DFT results

r²SCAN+rVV10 gives V2HfSe6 (C2/m) a saturation magnetisation μ_0M_s of 0.13 T and a spin polarisation at the Fermi level of 66 %.

r²SCAN+rVV10 gives C5H11GdO8 (P21/m) a saturation magnetisation μ_0M_s of 0.35 T.

r²SCAN+rVV10 gives AlCa4N (Cmcm) a saturation magnetisation μ_0M_s of 0.008 T and a spin polarisation at the Fermi level of 51 %.

r²SCAN+rVV10 gives RbSrNpBr6 (P-31c) a saturation magnetisation μ_0M_s of 0.13 T.

r²SCAN+U predicts that RbCe(SO4)2·H2O (P2_1/c) has a saturation magnetisation μ_0M_s of 0.057 T.

r²SCAN predicts that Sc5ZrIn4 (Pmmm) has a saturation magnetisation μ_0M_s of 0.074 T and a spin polarisation at the Fermi level of 23 %.

r²SCAN predicts that La3Ce2PuN6 (C2/m) has a saturation magnetisation μ_0M_s of 0.33 T and a spin polarisation at the Fermi level of 58 %.

r²SCAN predicts that Y3ZrCu4 (P4/mmm) has a saturation magnetisation μ_0M_s of 0.025 T and a spin polarisation at the Fermi level of 6 %.

r²SCAN predicts that Pt2Pd (I4/mmm) has a saturation magnetisation μ_0M_s of 0.27 T and a spin polarisation at the Fermi level of -31 %.

r²SCAN predicts that MnMg2Lu3S8 (R-3m) has a saturation magnetisation μ_0M_s of 0.15 T and a spin polarisation at the Fermi level of 100 %.

r²SCAN+U gives Mn2Cu2O7 (Fdd2) a saturation magnetisation μ_0M_s of 0.18 T.

r²SCAN+U predicts that Sr2NiP2O8 (P2_1/c) has a saturation magnetisation μ_0M_s of 0.045 T.

r²SCAN predicts that Sc3GaO (P63/mmc) has a saturation magnetisation μ_0M_s of 0.18 T and a spin polarisation at the Fermi level of -27 %.

r²SCAN gives Mn5GeSi2 (Amm2) a saturation magnetisation μ_0M_s of 1.60 T and a spin polarisation at the Fermi level of -7 %.

r²SCAN+U+rVV10 predicts that MnLiKBr6 (P312) has a saturation magnetisation μ_0M_s of 0.13 T.

r²SCAN+rVV10 predicts that PaTlKBr6 (P-31c) has a saturation magnetisation μ_0M_s of 0.033 T.

r²SCAN gives ordered Sr0.875Ca0.125 (Fm-3m) a saturation magnetisation μ_0M_s of 0.042 T and a spin polarisation at the Fermi level of -3 %.

r²SCAN+U predicts that SnCrO2 (R-3m) has a saturation magnetisation μ_0M_s of 0.66 T and a spin polarisation at the Fermi level of 2 %.

r²SCAN+rVV10 gives TaMnTe4 (C2/m) a saturation magnetisation μ_0M_s of 0.28 T and a spin polarisation at the Fermi level of 60 %.

r²SCAN gives Sc9In2Ga (P4/mmm) a saturation magnetisation μ_0M_s of 0.25 T and a spin polarisation at the Fermi level of 71 %.

r²SCAN predicts that Sc3Np(BO3)4 (C2) has a saturation magnetisation μ_0M_s of 0.21 T.

r²SCAN predicts that SrPuO8Se2 (P-1) has a saturation magnetisation μ_0M_s of 0.12 T.

r²SCAN+U gives Mn3CrP6O24 (R3) a saturation magnetisation μ_0M_s of 0.26 T.

r²SCAN predicts that NpCeSr2N4 (P2/m) has a saturation magnetisation μ_0M_s of 0.26 T.